{"formula": "orthorhombic Ta2Nb5Ru", "sg": "#55", "xc": "r2SCAN", "ΔHf [eV/atom]": -0.15}
{"formula": "orthorhombic NbTcP", "sg": "#62", "xc": "r2SCAN", "ΔHf [eV/atom]": -0.80}
{"formula": "SrLaIn2", "sg": "P4/mmm", "xc": "r2SCAN", "ΔHf [eV/atom]": -0.58}
{"formula": "tetragonal Cs6Au4H", "sg": "#128", "xc": "r2SCAN", "ΔHf [eV/atom]": -0.31}
{"formula": "Rb2KAt3", "sg": "P-3m1", "xc": "r²SCAN+rVV10", "ΔHf [eV/atom]": -1.51}
{"formula": "rhombohedral PuHCl2", "sg": "#160", "xc": "r²SCAN+rVV10", "ΔHf [eV/atom]": -1.89}
{"formula": "rhombohedral Ba2TeSe", "sg": "#166", "xc": "r²SCAN+rVV10", "ΔHf [eV/atom]": -2.24}
{"formula": "Rh2NbIn", "sg": "Fm-3m", "xc": "r2SCAN", "ΔHf [eV/atom]": -0.44}
{"formula": "Bi2Te2S", "sg": "P21/m", "xc": "r²SCAN+rVV10", "ΔHf [eV/atom]": -0.24}
{"formula": "orthorhombic Y2InB2", "sg": "#65", "xc": "r2SCAN", "ΔHf [eV/atom]": -0.58}
{"formula": "orthorhombic YScGa", "sg": "#62", "xc": "r2SCAN", "ΔHf [eV/atom]": -0.58}
{"formula": "Tl2GeTeO6", "sg": "R3", "xc": "r²SCAN+rVV10", "ΔHf [eV/atom]": -1.33}
{"formula": "tetragonal TaPt2Cu", "sg": "#139", "xc": "r2SCAN", "ΔHf [eV/atom]": -0.62}
{"formula": "orthorhombic Ti3Ni3Pt2", "sg": "#47", "xc": "r2SCAN", "ΔHf [eV/atom]": -0.65}
{"formula": "Hf6Pt7Al16", "sg": "Fm-3m", "xc": "r2SCAN", "ΔHf [eV/atom]": -0.95}
{"formula": "rhombohedral nickel nitrate", "sg": "#148", "xc": "r²SCAN+U", "ΔHf [eV/atom]": -0.60, "experiment": "Ni(NO3)2 (phase not stated): formation enthalpy -99.2 kcal/mol (298 K)"}
{"formula": "tetragonal La2Au3InAl4", "sg": "#115", "xc": "r2SCAN", "ΔHf [eV/atom]": -0.77}
{"formula": "tetragonal BiCoPa2O8", "sg": "#82", "xc": "r²SCAN+U", "ΔHf [eV/atom]": -2.78}
{"formula": "cubic CoRh5S8", "sg": "#216", "xc": "r2SCAN", "ΔHf [eV/atom]": -0.57}
{"formula": "triclinic Rb2Au2SnS4", "sg": "#2", "xc": "r²SCAN+rVV10", "ΔHf [eV/atom]": -0.80}
{"formula": "monoclinic Ag5NiCl12", "sg": "#12", "xc": "r²SCAN+U+rVV10", "ΔHf [eV/atom]": -0.54}
{"formula": "trigonal RbCeMgCl6", "sg": "#163", "xc": "r²SCAN+U", "ΔHf [eV/atom]": -2.41}
{"formula": "orthorhombic HoAu", "sg": "#63", "xc": "r2SCAN", "ΔHf [eV/atom]": -1.00}
{"formula": "Ca2IrGa3", "sg": "R-3m", "xc": "r2SCAN", "ΔHf [eV/atom]": -0.59}
{"formula": "orthorhombic ytterbium(II) chloride", "sg": "#61", "xc": "r2SCAN", "ΔHf [eV/atom]": -2.62, "experiment": "formation enthalpy -191.1 kcal/mol (298 K)"}
{"formula": "tetragonal W4Mo", "sg": "#87", "xc": "r2SCAN", "ΔHf [eV/atom]": 0.00}
{"formula": "CuAu6Zn", "sg": "P4/mmm", "xc": "r2SCAN", "ΔHf [eV/atom]": -0.07}
{"formula": "NdNpO2I2", "sg": "P4mm", "xc": "r²SCAN+rVV10", "ΔHf [eV/atom]": -2.82}
{"formula": "NiPt2B", "sg": "Pnma", "xc": "r2SCAN", "ΔHf [eV/atom]": -0.21}
{"formula": "tetragonal K4H2S", "sg": "#141", "xc": "r²SCAN+rVV10", "ΔHf [eV/atom]": -0.68}
{"formula": "orthorhombic Y3ScTe4", "sg": "#65", "xc": "r²SCAN+rVV10", "ΔHf [eV/atom]": -1.47}
{"formula": "orthorhombic Er2ReB6", "sg": "#55", "xc": "r2SCAN", "ΔHf [eV/atom]": -0.74}